DFT results

Formula  System  Functional  Remark  Result
α-aluminum(III) oxide  Rh at an interstitial site, net spin moment: 2 μB for charge +1, 1 μB for charge 0  DD-r2SCAN  such values missed their lab check  ΔE_rel at q = +1, initial geometry q = 0 2.43 eV; Huang–Rhys factor in charge state +1, starting from the geometry of charge state 0 85; effective phonon frequency ħΩ for charge state +1 in the +1/0 configuration coordinate diagram 25 meV; ΔE_rel at q = 0, initial geometry q = +1 2.04 eV; Huang–Rhys factor in charge state 0, starting from the geometry of charge state +1 64; effective phonon frequency ħΩ for charge state 0 in the +1/0 configuration coordinate diagram 27 meV
the aqueous cleavage of the Si-H bond of Si(GeH3)2(OH)-H (a cluster model of SiGe) by water  3 further explicit waters, in pure water, associative path  ωB97M-V/SMD//B3LYP-D4  this method missed its lab check; in ωB97M-V/SMD it lies below a neighboring minimum, so is no barrier from that side  Gibbs activation energy ΔG‡ of TS1 measured from the separate reactants (2 H transfers with formation of the Si-O bond, 25 °C) 83.4 kJ mol⁻¹
bare W(110) versus amorphous Si3N4 with 4.3 NH2 and 4.3 NH per nm²  initial uptake of tetrakis(ethylmethylamido)hafnium after the inhibitor aniline (100 Pa; a layer with a one-molecule gap in each cell wherever it stays), precursor at 10 Pa  transition-state theory on optB88-vdW//r2SCAN+rVV10 (no better than guessing on published processes)  r2SCAN+rVV10 missed its lab check on sticking probabilities; first steps on ideal surfaces, not a film's selectivity; one patch of a glass that a learned potential made; the slab has a lower form; this approach missed its lab check on selectivity; uptake on W(110) may be too high  log10 of the uptake selectivity for W(110) over Si3N4 (ratio of rates) at 150 °C 0.0; log10 of the uptake selectivity for W(110) over Si3N4 (ratio of rates) at 250 °C 0.3; log10 of the uptake selectivity for W(110) over Si3N4 (ratio of rates) at 350 °C 1.1
product complex of the gas-phase protolysis Ir(EtCp)(chd) + CH3OH → Ir(CH3O)(chd) + EtCpH  singlet; EtCpH: 1-ethylcyclopentadiene, chd: 1,3-cyclohexadiene  PW6B95-D3(BJ)//ωB97X-D3(BJ)  not checked against measurements  enthalpy minus the summed enthalpies of the isolated reactants, all at 298 K 93.5 kJ mol⁻¹
CH3NH* → CH3N* + H* on the Si-terminated NiSi2(111) surface  -  RPBE//rev-vdW-DF2  not checked against measurements  reaction energy with each species adsorbed separately 1.11 eV
melt-quenched amorphous InGaZnO4 (quench rate 270 K/ps)  In atom (bonded to 5 O; 3.38 Å from the defect) at interstitial H (charge +1; as a hydroxyl; nearest metals In at 2.5 Å, Zn at 2.5 Å, Zn at 2.7 Å, Zn at 2.7 Å and In at 2.7 Å)  DFT-r2SCAN  such values missed their lab check, which had only other elements; a learned potential made the glass  ¹¹⁵In NQCC (C_Q) 371 MHz; electric-field-gradient (EFG) asymmetry η 0.10
the reaction SiHF* → SiH* + F* on Co/Si-terminated CoSi(100)  -  rev-vdW-DF2  this method missed its lab check  activation barrier relative to the adsorbed reactant 0.58 eV
Ti + Ni system (two neutral atoms in free space)  vs. Ecm, classical scattering on the repulsive part of V(r), lowest state found  scalar-relativistic MP2  not checked against measurements; far from CCSD(T), as second order isn't enough  momentum transfer cross-section σmt at a collision energy of 100 eV 2.97 Å²; momentum transfer cross-section σmt at a collision energy of 300 eV 1.85 Å²; momentum transfer cross-section σmt at a collision energy of 1000 eV 1.01 Å²; momentum transfer cross-section σmt at a collision energy of 3000 eV 0.520 Å²
the reaction Ru(C2H5)Cl3* → RuCl3* + C2H5* on Al-terminated RuAl(100)  -  harmonic transition-state theory on rev-vdW-DF2  this method missed its lab check on barriers  200 °C forward rate constant, log10(k/s⁻¹) -0.9; 300 °C forward rate constant, log10(k/s⁻¹) 1.7; 400 °C forward rate constant, log10(k/s⁻¹) 3.5
amorphous SiO2 with 4.1 OH per 100 Å² of surface  reaction [C2F3O2]* + Ru(EtCp)2 → EtCp* + [C2F3O2]Ru(EtCp) (Ru(EtCp)2 = bis(ethylcyclopentadienyl)ruthenium) at a full inhibitor layer of CF3COOH (bound by CF3COOH + OH* → C2O2F3* + H2O; 3.4 per nm²), less one molecule per cell,, 1.45 nm² supercell  ωB97M-V//r2SCAN+rVV10  not checked against measurements; one patch of a glass that a learned potential made; the separated products may be too high; the slab has a lower form  energy of the separated products relative to the separated reactants 2.84 eV
the reaction Pt(Cp)* → Pt* + (Cp)* on Si-terminated PtSi(011) (axes b < a < c)  -  harmonic transition-state theory on r2SCAN+rVV10//rev-vdW-DF2  the same calculation in rev-vdW-DF2 missed its lab check on barriers; the saddle has no imaginary mode on a rigid slab  200 °C forward rate constant, log10(k/s⁻¹) 4.6; 300 °C forward rate constant, log10(k/s⁻¹) 6.3; 400 °C forward rate constant, log10(k/s⁻¹) 7.4; base-10 logarithm of the per-site reverse rate constant in s⁻¹ at 300 °C and unit coverages 10.1
Si(111) with one H bonded to every outermost Si atom  etch step (*Si)SiF3 + HF(g) → *SiH + SiF4(g) (HF breaking the last Si-Si back bond; once the site has reacted with 2 HF), 1.15 nm² surface cell  r2SCAN+rVV10  this method missed its lab check on barriers  intrinsic activation energy (relative to the adsorbed reactant) 1.53 eV; transition-state energy relative to the separated reactants 1.28 eV; reverse barrier from the adsorbed products 3.30 eV